Simulation summary

[r2SCAN] SrYBS4(001) in P2_1/m, top layer Sr, then S: outer atoms move out from slab middle (Sr) = -0.34 Å
[HSE06] orthorhombic ZnAs, Ge_{As}: transition level above valence band (0/-1) = 0.00 eV, transition level below conduction band (0/-1) = 0.90 eV
[r2SCAN with HSE06 band edges] cubic Y2O3 in Ia-3, interstitial Li, in the growth that favours it most: formation energy with Fermi level in mid gap = -0.91 eV
[HSE06] Ca11Al14O32 in C2, O_{i}: transition level above valence band (+1/0) = 0.39 eV, transition level below conduction band (+1/0) = 4.51 eV, transition level above valence band (0/-1) = 2.69 eV, transition level below conduction band (0/-1) = 2.21 eV, transition level above valence band (-1/-2) = 3.38 eV, transition level below conduction band (-1/-2) = 1.52 eV